DFT results

Formula  Symmetry  Method  Result
BiSnGeO5  P1  r2SCAN+rVV10  calculated minimum direct band gap 2.69 eV
Ba2Zr3S8  C2/m  DFT-HSE06  calculated minimum direct band gap 2.52 eV
FeTiB2O6  Immm  r2SCAN+U  calculated minimum direct band gap 2.74 eV
AgSc2O2(PO4)  P21/c  r2SCAN+rVV10  calculated minimum direct band gap 2.98 eV
BiMoS3  P21  r2SCAN+rVV10  calculated minimum direct band gap 0.96 eV
Mn2W2O9  C2/c  DFT-HSE06  calculated minimum direct band gap 2.35 eV
MgIBr  P3m1  DFT-HSE06  calculated minimum direct band gap 4.27 eV
Mn3O4 (manganese(II,III) oxide)  I41/amd  r2SCAN+U  calculated minimum direct band gap 1.47 eV
Y2WN4  P21/c  DFT-r2SCAN  calculated minimum direct band gap 2.29 eV
BaLa2O4  P2/m  DFT-r2SCAN  calculated minimum direct band gap 2.90 eV
PbZrO3 (lead zirconate)  R3c  DFT-HSE06  calculated minimum direct band gap 4.13 eV
Al2VO4  Pmmn  DFT-HSE06  calculated minimum direct band gap 1.78 eV; ρ 4.21 g/cm^3; signed distance to the hull of all other phases (positive above) 19 meV atom⁻¹
Fe4S3  R3c  r2SCAN+rVV10  calculated minimum direct band gap 0.65 eV
Ba2YBiO6  R-3  DFT-HSE06  calculated minimum direct band gap 3.89 eV
La2PtO5  P21/c  DFT-r2SCAN  calculated minimum direct band gap 1.32 eV
Sr2RhSe3F  Pca21  DFT-r2SCAN  calculated minimum direct band gap 0.13 eV